DFT results

Task: estimate the MS-PBEl result for Al2 Si1 Zr1 (100) in I4/mmm (t_film = 9.6 Å).
Answer: workfunction 4.36 eV

Task: estimate the optB86b-vdW result for Fe3 Mn1 Si8 in P4/mmm.
Answer: N(E) within ~0.4 eV of EF 0.467 states/eV per atom, spin polarization P close to the Fermi level -6.05 % and highest spin magnetic moment among all atomic sites 0.278 μB

Q: What does r²SCAN give for a molybdenum-for-platinum substitution (Mo_Pt) in L1₁-ordered PtCu (substitution level 1/16)?
A: The lattice constant a is 2.721 Å, the lattice constant c is 12.75 Å, the mean dopant-site bond length (CN = 12) is 2.660 Å and the lattice volume change on a per-atom basis is 0.120 %.

Q: What does EAM (force field) give for Mo2 Ni1 in I4/mcm?
A: The lowest ω_opt(Γ) (< 0 if imaginary) is 152.0 cm⁻¹.

Task: estimate the MACE-MPA-0 (machine-learned potential) result for Fe1 Hf1 Li1 O6 Ti1 in R3.
Answer: C44 44.07 GPa, Γ-point frequency of the computational cell's topmost phonon branch 692.9 cm⁻¹, alloy formation enthalpy from the R3 parent compounds LiFeTi2O6 and LiFeHf2O6 7.764 meV per atom, polycrystalline Poisson's ratio ν (Hill average) 0.299, isotropic aggregate VP 5.767 km s⁻¹ and transverse acoustic velocity vT in polycrystalline form 3.089 km s⁻¹

Q: What does HSE06 give for the (110) surface of LiCaCoH6 in F-43m (4.7 Å film)?
A: The ionization energy is 6.42 eV.

Task: estimate the LDA (VWN) result for Al2 As1 In3 Sb4 (100) in I-4m2 (t_film = 8.9 Å) (remark: doubtful: it includes the strain energy of another functional's geometry).
Answer: surface energy σ 0.56 J m-2

Task: estimate the PBEsol+DMFT result for Ca2 Mn2 N1 P2 in C2/m.
Answer: long-time d-shell moment in the paramagnet (maximum over sites) 0.503 μB, largest instantaneous d-shell magnetic moment 2.040 μB and mass enhancement m*/m 1.445

Q: What does MACE-MPA-0 (machine-learned potential) give for a neutral Hg interstitial in Hg2Zn5Se2Te5 in P1 (28-atom cell, from the pure elements)?
A: The formation enthalpy is 1.60 eV.

Q: What does LDA give for a copper-for-titanium substitution (Cu_Ti) in C15 TiCo2 (substitution level 1/8)?
A: The N(E) within ~0.4 eV of EF is 1.407 states/eV per atom.

Q: What does EAM (force field) give for Co1 Ni3 Pt2 (010) in Cm (t_film = 6.6 Å)?
A: The surface energy σ is 2.55 J m-2.

Task: estimate the GGA-PBEsol result for a bromine-for-selenium substitution (Br_Se) in As1 Ru1 Se1 in P21/c (substitution level 1/12).
Answer: cell spin magnetic moment 0.937 μB and highest spin magnetic moment among all atomic sites 0.263 μB

Task: estimate the HSE06 result for As1 Te2 Tl1 (11-20) in R3m (t_film = 6.2 Å).
Answer: ⟨dNN⟩ 2.741 Å, film thickness measured between the outermost atomic centers 4.706 Å and shortest interatomic distance 2.525 Å

Q: What does PET-OMat-S (machine-learned potential) give for Pd1 Ru4 Si5 in P4/mmm?
A: The bulk modulus is 221 GPa.

Task: estimate the r²SCAN result for As4 Cd2 Si1 Sn1 in I-4.
Answer: electron band mass 0.04 mₑ

Task: estimate the HSE06 result for the (100) surface of Hf2PdGe2 in P4/mbm (13.1 Å film) (remark: doubtful: it includes the strain energy of another functional's geometry).
Answer: surface energy σ 1.91 J m-2